Calculated properties

Task: estimate the PBEsol on HSE06 geometries result for Cd on Ga's site next to interstitial F in wurtzite GaN [P63mc] (charge -1, spin 1/2, about C1 symmetry, nucleus: Ga with 4 N at 1.96 to 2.02 Å and 1 F at 1.99 Å, 2.02 Å from the atom with the most spin) (remark: the isotropic part lacks core polarization).
Answer: isotropic ⁶⁹Ga hyperfine coupling a -51.1 MHz and axial ⁶⁹Ga hyperfine coupling b (A∥ = a + 2b) -1.25 MHz